| Crystal | Case | Functional | Remark | Co 2p3/2 BE (vs. EF, one-point calibration to experiment) [eV] |
|---|---|---|---|---|
| pristine CoSi2(111) terminated by a complete Si–Co–Si triple layer | surface Co atom (bonded to 7 Si, and to Hf of the adsorbate; 0.6 Å below the adsorbate-free surface's top heavy atom; one of 3 alike) beside intact adsorbed HfCp(NMe2)3, coverage 0.91 per nm² | PBEsol ΔSCF on r²SCAN+rVV10 geometries | its lab check passed, but had no case like this; partly dissociated, with a bond stretched by over 18%; its calibration, in a metal, may not carry over | 778.45 |